First-principles data

Within N12, Mo$_{2}$TaW$_{2}$ (space group R$\bar{3}$m) is found to have a density of states within about 0.4 eV of the Fermi level of 0.481 states/eV per atom. Within HSE06, a neutral Mo$_\text{W}$ center (next to 3 As and 4 P) in As$_{3}$Mo$_{2}$P$_{5}$W$_{2}$ (space group Cm) (36-atom cell) is found to have a density of states within about 0.4 eV of the Fermi level of 0.138 states/eV per atom. A neutral H interstitial in Sc6PtCu5 (space group Cmmm) (36-atom cell) was studied in HSE03, where its density of states within about 0.4 eV of the Fermi level equals 0.539 states/eV per atom. An Au$_\text{Ni}$ center (site 2 of 2) in AgCuIn$_{8}$Ni$_{2}$ (space group P422) (1 in 4) was studied in PBEsol, where its density of states within about 0.4 eV of the Fermi level equals 0.424 states/eV per atom. A neutral V$_\text{W}$ center in MoTaW$_{2}$ (space group Fm$\bar{3}$m) (32-atom cell) was studied in PBEsol, where its density of states within about 0.4 eV of the Fermi level equals 0.565 states/eV per atom. Within r2SCAN+D3(BJ)-ATM, CaY$_{3}$ (space group P$\bar{6}$m2) is found to have a density of states within about 0.4 eV of the Fermi level of 1.606 states/eV per atom. Within PBEsol, Lu substituting for Y in YIr2GaSi (space group P4/nmm) (1 in 8) is found to have a density of states within about 0.4 eV of the Fermi level of 0.459 states/eV per atom. A neutral V$_\text{Ca}$ center (6-fold site) in Ca$_{3}$Zn (space group Cmcm) (24-atom cell) was studied in WC, where its density of states within about 0.4 eV of the Fermi level equals 1.011 states/eV per atom. Within TM, a Sc$_\text{Ti}$ center (14-fold site) in Sn$_{7}$Ti$_{10}$ (space group P$\bar{3}$1m) (1 in 20) is found to have a density of states within about 0.4 eV of the Fermi level of 0.892 states/eV per atom. Within r2SCAN, AsGeNi$_{5}$ (space group P4/mmm) is found to have a density of states within about 0.4 eV of the Fermi level of 0.530 states/eV per atom. Within r2SCAN, In substituting for Zn in Au7Zn (space group Fm-3m) (1 in 4) is found to have a density of states within about 0.4 eV of the Fermi level of 0.301 states/eV per atom. A Pt$_\text{Ir}$ center in Al$_{3}$Ir (space group P6$_{3}$/mmc) (25% Pt) was studied in r2SCAN, where its density of states within about 0.4 eV of the Fermi level equals 0.154 states/eV per atom. Mg$_{2}$Pd$_{3}$Sc (space group P4/mmm) was studied in HSE06, where its density of states within about 0.4 eV of the Fermi level equals 0.379 states/eV per atom. Within HSE06, C$_{5}$Ti$_{8}$ (space group R$\bar{3}$m) is found to have a density of states within about 0.4 eV of the Fermi level of 0.334 states/eV per atom. Within r2SCAN, a neutral Rh$_\text{Zn}$ center in IrRh$_{2}$Zn (space group I$\bar{4}$m2) (32-atom cell) is found to have a density of states within about 0.4 eV of the Fermi level of 0.801 states/eV per atom. Within OFR2, a Sn$_\text{Ga}$ center in GaZnZr$_{4}$ (space group I422) (1 in 4) is found to have a density of states within about 0.4 eV of the Fermi level of 1.216 states/eV per atom. A neutral Ti vacancy in Hf3Ti2Ge3 (space group P63/mcm) (32-atom cell) was studied in LDA, where its density of states within about 0.4 eV of the Fermi level equals 0.617 states/eV per atom. Sc$_{3}$Si$_{2}$Zn$_{4}$ (space group P$\bar{6}$2m) was studied in MS2, where its density of states within about 0.4 eV of the Fermi level equals 0.337 states/eV per atom. Within r2SCAN, a neutral V$_\text{Co}$ center in AsCoNi (space group P$\bar{6}$2m) (27-atom cell) is found to have a density of states within about 0.4 eV of the Fermi level of 0.635 states/eV per atom. Au substituting for Ag (14-fold site) in La4PdAg3 (space group P4/mmm) (1 in 12) was studied in r2SCAN, where its density of states within about 0.4 eV of the Fermi level equals 0.902 states/eV per atom. Within HISS, Pt$_{2}$Se$_{8}$SnTi (space group P3m1) is found to have a density of states within about 0.4 eV of the Fermi level of 0.077 states/eV per atom. Within r2SCAN, an Ag$_\text{Ni}$ center (site 2 of 2) in AsMgNi$_{2}$O$_{6}$ (space group R3) (1 in 8) is found to have a density of states within about 0.4 eV of the Fermi level of 0.181 states/eV per atom, a spin polarisation near the Fermi level of 76.25 %, a net spin moment of the cell of 9 μB and a largest spin moment on one atom of 1.529 μB. γ-CuTi was studied in HSEsol, where its density of states within about 0.4 eV of the Fermi level equals 0.421 states/eV per atom. A F$_\text{O}$ center in BiGd$_{2}$O$_{2}$ (space group I4/mmm) (10% F) was studied in PBEsol, where its density of states within about 0.4 eV of the Fermi level equals 0.313 states/eV per atom, its spin polarisation near the Fermi level equals -59.12 %, its net spin moment of the cell equals 69.65 μB and its largest spin moment on one atom equals 6.825 μB.